## chalcopyrite silver aluminum sulfide
SevenNet-l3i5+D3(BJ) (machine-learned potential) results
polycrystalline shear modulus in the Voigt-Reuss-Hill approximation: 13.80 GPa
isotropic Young's modulus in the Voigt–Reuss–Hill (VRH) scheme: 38.91 GPa
second-order elastic constant C11: 92.26 GPa
second-order elastic constant C12: 67.37 GPa
second-order elastic constant C13: 63.40 GPa
second-order elastic constant C33: 79.27 GPa

## Ru2Rh2NiAl5 (P4mm)
PET-OMat-S (machine-learned potential) results
polycrystalline shear modulus in the Voigt-Reuss-Hill approximation: 104.3 GPa
isotropic Young's modulus in the Voigt–Reuss–Hill (VRH) scheme: 263.1 GPa
second-order elastic constant C11: 306.2 GPa
second-order elastic constant C12: 122.5 GPa
second-order elastic constant C13: 117.8 GPa
second-order elastic constant C33: 325.2 GPa

## AlCu2BSe4 (No. 82)
PET-MAD-S 1.6 (machine-learned potential) results
polycrystalline shear modulus in the Voigt-Reuss-Hill approximation: 36.67 GPa
isotropic Young's modulus in the Voigt–Reuss–Hill (VRH) scheme: 94.54 GPa
second-order elastic constant C11: 105.6 GPa
second-order elastic constant C12: 58.22 GPa
second-order elastic constant C13: 59.77 GPa
second-order elastic constant C33: 105.8 GPa

## W2CdZnSe8 (No. 3)
PET-OMat-S (machine-learned potential) results
polycrystalline shear modulus in the Voigt-Reuss-Hill approximation: 19.09 GPa
isotropic Young's modulus in the Voigt–Reuss–Hill (VRH) scheme: 50.33 GPa
ω_max(Γ) of the simulation cell: 244.4 1/cm
isotropic Poisson ratio (VRH): 0.318
isotropic aggregate VP: 3.188 km/s
polycrystalline shear wave velocity: 1.646 km/s

## La2AgP2O (C2/m)
MACE-MPA-0 (machine-learned potential) results
polycrystalline shear modulus in the Voigt-Reuss-Hill approximation: 31.22 GPa
isotropic Young's modulus in the Voigt–Reuss–Hill (VRH) scheme: 82.37 GPa
isotropic Poisson ratio (VRH): 0.319
isotropic aggregate VP: 4.401 km/s
polycrystalline shear wave velocity: 2.269 km/s
θD from elastic constants: 273.5 K

## IrNiCu2 (P4mm)
SevenNet-l3i5 (machine-learned potential) results
polycrystalline shear modulus in the Voigt-Reuss-Hill approximation: 56.71 GPa
isotropic Young's modulus in the Voigt–Reuss–Hill (VRH) scheme: 150.9 GPa
second-order elastic constant C11: 260.7 GPa
second-order elastic constant C12: 85.44 GPa
second-order elastic constant C13: 126.4 GPa
second-order elastic constant C33: 160.0 GPa

## WZrN2 (No. 174)
PET-MAD-S 1.6 (machine-learned potential) results
polycrystalline shear modulus in the Voigt-Reuss-Hill approximation: 150.2 GPa
isotropic Young's modulus in the Voigt–Reuss–Hill (VRH) scheme: 382.9 GPa
second-order elastic constant C11: 448.1 GPa
second-order elastic constant C12: 203.6 GPa
second-order elastic constant C13: 172.4 GPa
second-order elastic constant C33: 557.5 GPa

## KGeVCl6 (P312)
PET-OMat-S (machine-learned potential) results
polycrystalline shear modulus in the Voigt-Reuss-Hill approximation: 6.06 GPa
isotropic Young's modulus in the Voigt–Reuss–Hill (VRH) scheme: 16.17 GPa
second-order elastic constant C11: 33.17 GPa
second-order elastic constant C12: 21.28 GPa
second-order elastic constant C13: 9.77 GPa
second-order elastic constant C33: 15.76 GPa